Simulation summary

Q: What does r2SCAN+rVV10 with HSE06 band edges give for Pm-3m ScPt₃(111)/Fm-3m Xe(111) (remark: this method failed a lab check: a barrier's change between two metals on one substrate)?
A: The electron injection barrier is 2.95 eV and the hole injection barrier is 4.02 eV.

Task: estimate the r2SCAN+rVV10 result for the P6₃/mmc Co(0001)/Fm-3m Au(100) interface, fit 2.
Answer: work of interfacial separation 3.14 J m-2, closest atomic contact across the interface 2.55 Å and work function difference (film minus the substrate) -0.0237 eV

Q: What does r2SCAN+rVV10 with HSE06 band edges give for Ir(111) deposited on La₂SiO₅(−101) (X1 oxyorthosilicate structure)?
A: The electron injection barrier is 3.51 eV.

Q: What does r2SCAN+rVV10 with HSE06 band edges give for P4₂/mnm TaO₂(100)/R-3c GaF₃(0001) (remark: this method failed a lab check: a barrier's change between two metals on one substrate)?
A: The electron injection barrier is 0.940 eV and the hole injection barrier is 6.82 eV.

Task: estimate the r2SCAN+rVV10 result for the Fm-3m ScN(100)/P6₃mc GaN(10-10) interface.
Answer: work of interfacial separation 1.23 J m-2, closest atomic contact across the interface 2.11 Å and interface dipole potential -1.18 eV

Task: estimate the r2SCAN+rVV10 result for the I4/mmm Ba₂PbO₄(001)/Pm-3m BaSnO₃(100) interface, fit 4.
Answer: work of interfacial separation 1.16 J m-2, closest atomic contact across the interface 2.00 Å and interface dipole potential -2.00 eV

Q: What does r2SCAN+rVV10 give for monolayer HfS₂ stacked on monolayer ZrSe₂?
A: The areal binding energy is 13.7 meV/Å^2, the van der Waals gap is 3.36 Å and the interface dipole energy is -0.00119 eV.

Q: What does r2SCAN+rVV10 with HSE06 band edges give for Pbcn V₂C(111)/F-43m HoAuSn(100) (remark: this method failed a lab check: a barrier's change between two metals on one substrate; 4f levels left out)?
A: The electron injection barrier is 0.151 eV and the hole injection barrier is -0.111 eV.

Q: What does r2SCAN+rVV10 give for Pnma NdBO3(011) on P42/mnm SnO2(101)?
A: The work of interfacial separation is 1.43 J m-2, the closest atomic contact across the interface is 2.11 Å and the interface dipole potential is -2.60 eV.

Measurements on the interface of Si0.75Ge0.25 with ZrO2 find a valence band offset of 3.13 eV (in size, XPS) and a conduction band offset of 1.76 eV (in size, XPS).
Q: What does r2SCAN+rVV10 with HSE06 band edges give for P42/nmc ZrO2(001) on P-4m2 Si3Ge(110) [diamond structure (100)]?
A: The valence-band edge of the film above that of the substrate is -4.52 eV and the conduction-band edge of the film above that of the substrate is 0.349 eV.

Q: What does r2SCAN+rVV10 with HSE06 band edges give for P4/nmm SnO(001) grown on Pm-3m LaAlO₃(100)?
A: The valence-band edge of the film above that of the substrate is 3.21 eV and the conduction-band edge of the film above that of the substrate is -1.41 eV.

Task: estimate the r2SCAN+rVV10 result for the Pd(111)–PtSe₂ monolayer interface.
Answer: work of separation without relaxation 1.74 J m-2, equilibrium interlayer distance d_eq 2.19 Å, contact work function 5.30 eV and vacuum-level shift ΔE_vac upon sheet adsorption -0.174 eV

Q: What does r2SCAN+rVV10 give for the Fm-3m Pd(111)/P4/mmm PdHg(110) interface, fit 4?
A: The work of interfacial separation is 2.80 J m-2, the closest atomic contact across the interface is 2.62 Å and the work function difference (film minus the substrate) is 0.836 eV.

Task: estimate the r2SCAN+rVV10 result for O₅PdSe₂ (C2/c, No. 15).
Answer: W_ad on Ag(001) (r²SCAN+rVV10) 0.48 J m-2, interfacial energy γ with the silver (001) surface calculated using r2SCAN+rVV10 1.02 J m-2 and r2SCAN+rVV10 wetting ratio with Ag(001) 0.19

Q: What does r2SCAN+rVV10 with HSE06 band edges give for F-43m AlP(110) grown on I4₁/amd HfSiO₄(101)?
A: The valence-band edge of the film above that of the substrate is 3.06 eV and the conduction-band edge of the film above that of the substrate is -1.96 eV.

Task: estimate the r2SCAN+rVV10 result for Immm V3B4(001) on Fm-3m NbN(100), fit 2.
Answer: work of interfacial separation 6.24 J m-2, closest atomic contact across the interface 2.01 Å and work function difference (film minus the substrate) 0.547 eV